Simulation summary

GaAs, vacancy–gallium complex (v_As–Ga_As), charge 0, spin 1/2, about C1 symmetry, nucleus: Ga with 1 Ga at 2.41 Å and 3 As at 2.45 to 2.50 Å, 2.41 Å from the atom with the most spin | r²SCAN on HSE06 geometries (remark: rough, as it's sensitive to the k-mesh; the isotropic part lacks core polarization; in a test radical the isotropic part was over 25% off the all-electron value) | ⁶⁹Ga isotropic hyperfine coupling: 52.8 MHz | ⁶⁹Ga anisotropic hyperfine parameter b (A∥ = a + 2b): 5.33 MHz
GaN, manganese–lithium complex (Mn_Ga–Li_Ga), charge -2, spin 2, about Cs symmetry, nucleus: Ga with 4 N at 1.89 to 1.97 Å, 3.13 Å from the atom with the most spin, mean of 2 alike | r²SCAN on HSE06 geometries (remark: the isotropic part lacks core polarization; in a test radical the isotropic part was over 25% off the all-electron value) | ⁶⁹Ga isotropic hyperfine coupling: 13.1 MHz | ⁶⁹Ga anisotropic hyperfine parameter b (A∥ = a + 2b): 0.76 MHz
beta-Ga2O3 (space group C2/m), C on O's site next to Fe on Ga's site, charge +3, spin 2, on the Ga site with 6 O at a mean 2.00 Å and the O site with 3 Ga at a mean 1.87 Å, about Cs symmetry, nucleus: Ga with 4 O at 1.79 to 1.92 Å, 2.8 Å from the atom with the most spin, mean of 2 alike | HSE (remark: the isotropic part lacks core polarization) | ⁶⁹Ga isotropic hyperfine coupling: 1.36 MHz | ⁶⁹Ga anisotropic hyperfine parameter b (A∥ = a + 2b): 0.73 MHz
GaP, vacancy–magnesium complex (v_P–Mg_Ga), charge -3, spin 1/2, about Cs symmetry, nucleus: Ga with 4 P at 2.35 to 2.38 Å, 4.17 Å from the atom with the most spin, mean of 2 alike | HSE (remark: the isotropic part lacks core polarization) | ⁶⁹Ga isotropic hyperfine coupling: 130 MHz | ⁶⁹Ga anisotropic hyperfine parameter b (A∥ = a + 2b): 6.43 MHz